Computed values

Within r²SCAN+U, K2Fe(SO4)F3 (Pbcn) is found to have a bulk modulus of 33 GPa.

Lu1 O3 Y1 (C2) was studied in r2SCAN, where its bulk modulus equals 156 GPa.

Mg2 S8 Ti3 Y1 (R-3m) was studied in r2SCAN, where its bulk modulus equals 75 GPa.

Fe1 O4 V2 (I4<sub>1</sub>/a) was studied in r²SCAN+U, where its bulk modulus equals 183 GPa.

Within r2SCAN, O10 Sn1 Ti4 (P-1) is found to have a bulk modulus of 196 GPa.

Within r2SCAN, Ni2Pt3Zn4 (C2/m) is found to have a bulk modulus of 186 GPa.

Within r2SCAN, alpha-Pb<sub>3</sub>V<sub>2</sub>O<sub>8</sub> (C2) is found to have a bulk modulus of 38 GPa.

Within r2SCAN, Ir2 La3 (R-3) is found to have a bulk modulus of 68 GPa.